Fe5Co in Cmmm, (110) surface, ending in half a plane of Fe over Fe, Fe and Co by r2SCAN -> surface energy 2.67 J/m2
C20H12Cd3N14S6 (001) surface in P-1, terminated by S (out of NS), with 2 H (out of H2N), C, 2 C, N (out of H2N), CN, H, N (out of NS) and Cd beneath by r2SCAN+rVV10 -> surface energy 0.25 J/m2
Pt2Sr (100) surface in Fd-3m, terminated by a half-occupied layer of Pt, with Sr beneath by r2SCAN -> surface energy 1.22 J/m2
RhNi4La (110) surface in Cmmm, terminated by a half-occupied layer of LaNi, with Ni beneath by r2SCAN -> surface energy 1.93 J/m2